Calculated properties

At the r²SCAN level, the Σ3 (111)[1-10] symmetric tilt CSL boundary in CsCl-type RuAl with Ru substituted by Ag (substituting for Ru 2.6 Å from the boundary plane, one solute atom per 0.62 nm²) (remark: not checked against measurements) shows a segregation energy from a substitutional site in bulk RuAl (negative if bound) of 0.30 eV.
At the r²SCAN level, Si substituting for Ru at the coincidence interface of RuAl(110) with Ti-terminated TiN(111) (one solute atom per 1.64 nm², matched at 13:21 surface cells, rotated by 11.3°, TiN strained by 1.7% and -1.2%) (remark: not checked against measurements; an idealized interface, with no sites tried inside the TiN) shows a segregation energy from a substitutional site in bulk RuAl (negative if bound) (most stable site) of -0.32 eV.